Calculated properties

r2SCAN+rVV10 gives a free-standing (0001) film of 4 cation layers cut from layered hexagonal (P63/mmc) AlN (hkl relative to a 3.3 Å × 3.3 Å × 4.1 Å cell, unpassivated) (remark: not checked against measurements) a longitudinal surface stress along the 3.29 Å edge of the surface cell (negative if compressive) of 4.55 N/m, a surface stress τ transverse to the 3.29 Å unit-cell edge (τ > 0 tensile) of 4.55 N/m and an absolute value of the shear surface stress τ_xy with x parallel to the 3.29 Å lattice vector of 0.00 N/m.